Simulation summary

Within r2SCAN, CoAlO3 (R-3) is found to have a net magnetic moment μ of 0.00 μB per atom.
Within r2SCAN, ZrCo3Rh4 (P4/mmm) is found to have a net magnetic moment μ of 1.04 μB per atom.
TiW2O6 (P21/c) was studied in r2SCAN+U (remark: the magnetic order is undecided), where its net magnetic moment μ equals 0.44 μB per atom.
Within r2SCAN+U, Mg5Mo2O8 (I4/mmm) is found to have a net magnetic moment μ of 0.00 μB per atom.